Simulation summary

formula & space group & case & functional & remark & result \\
\hline
Cu4Zn4Al & I4/mmm & Au(Zn) defect, substitution level 1/12 & DFT-PBEsol & - & average DOS within approximately ±0.4 eV of the Fermi level 0.247 states/eV per atom \\
Sc2ZnAl3 & R-3m & - & DFT-HSE06 & - & average DOS within approximately ±0.4 eV of the Fermi level 0.541 states/eV per atom \\
ordered Ga0.5Al0.5As0.25Sb0.75 & Cm & (010) surface plane, 4.3 Å slab & rMS-RPBEl & doubtful: it includes the strain energy of another functional's geometry & E_surf 0.41 J/m² \\
CuV2F12 & P-1 & sheet, 1-layer & DFT (LDA) & - & ionization potential (IP) 8.22 eV \\
Ca2Ru3O8 & C2/m & - & MACE-MPA-0 (machine-learned potential) & - & volume 12.8 Å3/atom \\
NiCu3 & C2/m & - & DFT (LDA) & doubtful: the average over energy may be far from the value at the Fermi level itself, and can even change the other way & average DOS within approximately ±0.4 eV of the Fermi level 0.500 states/eV per atom \\
TaNiCuZn & F-43m & Au substituting for Zn, 1 in 8 & DFT-HSE06 & - & average DOS within approximately ±0.4 eV of the Fermi level 0.343 states/eV per atom \\
NiPt3Si8 & Pm-3m & - & DFT-PBEsol & doubtful & enthalpy of mixing ΔH_mix from the Fm-3m end members NiSi2 and PtSi2 20.16 meV/atom \\